DFT results

At the DFT (PBEsol) level, rhombohedral perovskite BiAlO3 ((0001) plane strained biaxially by -2%) shows an atomic volume of 11 Å³ per atom. According to DFT (PBEsol), Ta4OsFe2Ir in R-3m has an atomic volume of 15 Å³ per atom. According to MACE-MPA-0 (machine-learned potential), Ag2TaNbO6 in R3 has an atomic volume of 13 Å³ per atom. According to PET-OMAD-S (machine-learned potential), ScZnTlC2 in P-4m2 (at 15 GPa) has an atomic volume of 14 Å³ per atom. At the HSE06@PBE level, spinel MgGa2O4 in Fd-3m shows a computed band-gap energy of 4.7 eV. According to r2SCAN meta-GGA, NbWMoSi6 in Fmm2 (+2.4% biaxial strain in the (001) plane) has a longest Nb bond length in the first coordination shell of 2.718 Å and a perpendicular strain ε⊥ along the (001) normal of -0.762 %. At the DFT (PBE) level, ordered Ga0.5Al0.5N in P3m1 shows an atomic volume of 11 Å³ per atom. At the HSE03 level, In3Ga2AlAs6 in P-4m2 shows a computed direct band gap of 0.825 eV. According to SevenNet-l3i5 (machine-learned potential), La2YAlO6 in R-3 has a minimum optical phonon frequency ω_min at the Γ point (imaginary modes negative) of 86.94 cm-1. According to DFT-LDA, MgCd2Zn3O6 in P3m1 ((0001) plane strained biaxially by +1%) has a computed band-gap energy of 0.2 eV. According to PBE+D3(BJ), Mo3VS7Se in Cm (+3.38% [001]/[010] shear strain) (remark: doubtful) has an electronic DOS in a window of about ±0.4 eV centered on the Fermi energy of 0.258 states/eV per atom. At the r2SCAN+rVV10 level, Nb3W3C2N4 in Cm (biaxially strained by +2.25% in the (001) plane, cell otherwise fixed) shows an electronic DOS in a window of about ±0.4 eV centered on the Fermi energy of 0.160 states/eV per atom. According to PET-MAD-S 1.6 (machine-learned potential), HgCdSeTe in Pmm2 has an atomic volume of 32 Å³ per atom. According to DFT (PBE), ZrRu6Ge3Si3 in P-6m2 has an electronic DOS in a window of about ±0.4 eV centered on the Fermi energy of 0.922 states/eV per atom. At the DFT (PBE) level, Ag2InGaO4 in P-6m2 shows a K0 of 119 GPa. According to SevenNet-0 (machine-learned potential), Sr2ZrNbO6 in P4/mmm has an atomic volume of 14 Å³ per atom. At the BLYP level, WTiSi2 in Pmc21 (under uniaxial strain of +1.5% in the [010] direction, other dimensions fixed) shows an electronic DOS in a window of about ±0.2 eV centered on the Fermi energy of 0.730 states/eV per atom. According to DFT (PBEsol), LiBaP in P-62m (+2.4% biaxial strain in the (0001) plane, other dimensions held) (remark: without LO-TO splitting) has a highest optical phonon frequency at Γ of 275 cm-1. According to HSE06@PBE, ZnSnO2 in P4mm has a computed band-gap energy of 2.3 eV. According to EAM (force field), purple plague (AuAl2) in Fm-3m (+0.75% uniaxial strain along [001]) (remark: without LO-TO splitting) has a highest optical phonon frequency at Γ of 194 cm-1. At the PBE+U level, Rb2NiV2O7 in P21212 shows a formation energy per atom of -2.2 eV per atom. At the DFT (PBE) level, TiWC in P3m1 shows a formation energy per atom of -0.5 eV per atom. At the DFT-LDA level, MgCd2SSe2 in Imm2 ((001) plane strained biaxially by -2.4%) shows an atomic volume of 25 Å³ per atom. According to DFT (PBEsol), Ni3Sn3Sb in Cm ((100) plane strained biaxially by +1.5%) has an electronic DOS in a window of about ±0.2 eV centered on the Fermi energy of 0.468 states/eV per atom. At the r2SCAN meta-GGA level, W3Nb5 in Cmm2 shows an electronic DOS in a window of about ±0.2 eV centered on the Fermi energy of 0.882 states/eV per atom. At the AM05 level, NaO4I in I41/a ([110] axis strained uniaxially by -2.4%) shows a computed direct band gap of 1.953 eV. At the r2SCAN meta-GGA level, AuAg2Cu2In7 in P2 (at 6 GPa) shows an electronic DOS in a window of about ±0.4 eV centered on the Fermi energy of 0.331 states/eV per atom. At the mBJ+SOC level, ordered Sn0.25Si0.75C in P-43m (biaxially strained by +1% in the (111) plane, cell otherwise fixed) shows a computed band-gap energy of 2.3 eV. At the SevenNet-l3i5 (machine-learned potential) level, In2GaYN4 in Pm ([001] axis strained uniaxially by +2%) shows an atomic volume of 15 Å³ per atom. According to GFN1-xTB (tight binding), ordered Si0.5Ge0.25Sn0.25 in R3m (+4.5% [11-20]/[0001] shear strain) has a strain energy of 4.033 meV/atom and a shear stress of 1.133 GPa. At the DFT-LDA level, TaFeGe in P-62m (spin-unpolarized) shows an electronic DOS in a window of about ±0.4 eV centered on the Fermi energy of 0.753 states/eV per atom. According to MACE-MPA-0 (machine-learned potential), antiperovskite Ti3AlN ((001) plane strained biaxially by +1.5%) has a strain energy of 5.147 meV/atom and a mean in-plane normal stress in the tension-positive convention of 3.814 GPa.